DFT results

cubic Rb2Se, at a pressure of 1 GPa / DFT (PBEsol) / isotropic shear modulus μ (Hill approximation): 7.02 GPa / Young's modulus E in the Hill approximation: 18.84 GPa / second-order elastic constant C11: 30.77 GPa / second-order elastic constant C12: 14.34 GPa / second-order elastic constant C44: 6.32 GPa
zinc blende InP [F-43m], +2% [111] uniaxial strain / DFT (PBEsol) / isotropic shear modulus μ (Hill approximation): 32.23 GPa / Young's modulus E in the Hill approximation: 82.72 GPa / energy difference ΔE with respect to the unstrained lattice: 3.206 meV/atom / uniaxial tensile stress (negative in compression): 2.113 GPa / isotropic Poisson ratio (VRH): 0.283; vs experimental value: unstrained InP (F-43m): shear modulus 33 GPa, Young's modulus 86 GPa, Poisson's ratio 0.36
rock salt LiF / PET-OMAD-S (machine-learned potential) / isotropic shear modulus μ (Hill approximation): 56.23 GPa / Young's modulus E in the Hill approximation: 138.4 GPa / second-order elastic constant C11: 143.2 GPa / second-order elastic constant C12: 56.66 GPa / second-order elastic constant C44: 67.00 GPa / isotropic Poisson ratio (VRH): 0.230; vs experimental value: shear modulus 45 GPa, Young's modulus 110 GPa, C11 119 GPa (NaCl type, single crystal), C12 46 GPa (cubic, single crystal, 298 K), C44 62.8 GPa (cubic, single crystal, 298 K), Poisson's ratio 0.225
3C-SiC [F-43m] / DFT (PBE) / isotropic shear modulus μ (Hill approximation): 187.0 GPa / Young's modulus E in the Hill approximation: 433.7 GPa / second-order elastic constant C11: 383.5 GPa / second-order elastic constant C12: 126.9 GPa / second-order elastic constant C44: 240.7 GPa; vs experimental value: shear modulus 168 GPa (β, ZnS type), Young's modulus 440 GPa (polycrystal, CVD, over 99.99% dense), C11 390 GPa (cubic), C12 142 GPa (β, single crystal, 298 K), C44 256 GPa (β, single crystal, 298 K)
cubic ZnS, biaxial ε∥ = +2%, (001) plane / DFT (PBEsol) / isotropic shear modulus μ (Hill approximation): 34.33 GPa / Young's modulus E in the Hill approximation: 89.32 GPa / energy difference ΔE with respect to the unstrained lattice: 3.608 meV/atom / isotropic Poisson ratio (VRH): 0.301 / longitudinal sound velocity vl (polycrystalline): 5.379 km s⁻¹; vs experimental value: unstrained ZnS (cubic, F-43m): shear modulus 33 GPa (polycrystal, 293 K, isotropic average from single-crystal data); unstrained ZnS (sphalerite, F-43m): Poisson's ratio 0.31, longitudinal speed of sound 5.38 km/s (isotropic polycrystal average); unstrained ZnS (zinc blende, F-43m): Young's modulus 74.5 GPa
L12 TaIr3 [Pm-3m] / PET-OMAD-S (machine-learned potential) / isotropic shear modulus μ (Hill approximation): 205.4 GPa / Young's modulus E in the Hill approximation: 508.4 GPa / second-order elastic constant C11: 528.1 GPa / second-order elastic constant C12: 220.5 GPa / second-order elastic constant C44: 249.3 GPa / isotropic Poisson ratio (VRH): 0.238
Ba3CaS4 [Pm-3m] / DFT (PBEsol) / isotropic shear modulus μ (Hill approximation): 27.99 GPa / Young's modulus E in the Hill approximation: 70.57 GPa / highest zone-center phonon frequency of the computed cell: 203.3 cm⁻¹ / isotropic Poisson ratio (VRH): 0.261 / longitudinal sound velocity vl (polycrystalline): 4.625 km s⁻¹ / vt (polycrystal): 2.631 km s⁻¹
Ru1 Sb1 Ta1 [F-43m] / PET-OMAD-S (machine-learned potential) / isotropic shear modulus μ (Hill approximation): 57.88 GPa / Young's modulus E in the Hill approximation: 157.8 GPa / second-order elastic constant C11: 266.9 GPa / second-order elastic constant C12: 154.0 GPa / second-order elastic constant C44: 58.84 GPa / isotropic Poisson ratio (VRH): 0.363